Calculated properties

Er2Fe17H in R-3m | r²SCAN (remark: 4f moments left out) | magnetic moment: 2.2 μ_B/atom
NaRh2NbO6 in P-31m | r²SCAN | ΔEf: -1.6 eV per atom
Hf2TiO5 in P21/c | r2SCAN+U | ΔEf: -3.5 eV per atom
NiPd5Tl2H2 in P4/mmm, double counting: fixed, bands: r2scan, kelvin: 600 | r2SCAN+DMFT at 600 K with a fixed double counting | magnetic-ion contribution to the states at the poorer edge of the DMFT gap (0 if there is no gap or a wide band sets it): 0.00 %
Zr2TiVMo4N3 in P4/mmm | r²SCAN | average volume per atom: 13 Å³/atom
Cu2RuO5 in P21 | r²SCAN | ρ: 6.01 g/cm³ | formation energy ΔEcp relative to the most competing phases: 65 meV/atom | atomization energy per atom: 4.33 eV per atom | electronic density of states at the Fermi level N(EF): 0.30 per eV per atom
CuAs3 in I-42d | r2SCAN+rVV10 | ΔEf: 0.1 eV per atom
Ge2MoN4 in P63 | r²SCAN | ΔEf: 0.0 eV per atom